First-principles data

[r²SCAN] tetragonal Y2BC2(103) surface (I4/mmm, tetragonal): surface energy = 1.69 J/m²
[r2SCAN+U] tetragonal ordered Ba0.5Sr0.5TiO3(001) surface (P4/mmm, tetragonal): surface energy = 1.12 J/m²